First-principles data

B3LYP-D4/C-PCM with no outer waters predicts that [Pb(NH2OH)2(H2O)3]2+ (solvent: water) (roughly square pyramidal, singlet, ligand bound by 1 O on N and 1 amine N, protonated at O on N and amine N; ligand, in any protonation state: hydroxylamine) has a bond length from Pb to the ligand's O on N of 2.384 Å, a bond length from Pb to the ligand's amine N of 2.584 Å, a shortest bond length from Pb to water of 2.597 Å and a longest bond length from Pb to water of 2.835 Å.